Computed values

transition-state theory on RPBE//r2SCAN+rVV10 run on α-cristobalite SiO2(101) terminated by 4.9 non-geminal single silanol groups per nm², reaction O-Co(C5H5)* + N2H4 → O-Co(NHNH2)* + CpH (co-reactant's ligand exchange; following O-H* + CoCp2 → O-Co(C5H5)* + CpH; the grafted Co is bonded to one O and one OH of the surface), 1.63 nm² cell (remark: r2SCAN+rVV10 missed its lab check on barriers; a lower path may exist; a spin crossing wasn't calculated; its electronic state is in doubt; the products lie above the transition state; the reference surface isn't in its lowest form) finished: log₁₀ of the rate of crossing the barrier from the gas, per free site, in s⁻¹, at p = 1 Torr and T = 300 °C = -3.3, log₁₀ of the rate of crossing the barrier from the gas, per free site, in s⁻¹, at p = 1 Torr and T = 400 °C = -2.7